Computed values

| formula | symmetry | theory | remark | ΔEf [eV/atom] |
|---|---|---|---|---|
| Al3Co2CuRu2 | #10 | SevenNet-0 (machine-learned potential) | - | -0.4 |
| Al4MgZnS8 | F-43m | MACE-MPA-0 (machine-learned potential) | - | -1.1 |
| C2MnTa | #38 | PET-OMat-S (machine-learned potential) | - | 0.5 |
| N2NbZr | #164 | PBEsol | - | -1.3 |
| HfZrSi4N8 | Pm | r2SCAN+rVV10 | doubtful: it includes the strain energy of another functional's geometry | -1.3 |
| ordered Sc0.5Ga0.5N | #123 | PBE | - | -0.9 |
| PbHgSe2 | P-6m2 | r2SCAN+rVV10 | - | -0.2 |
| Cu2GaS4Tl | #82 | PBEsol | - | -0.4 |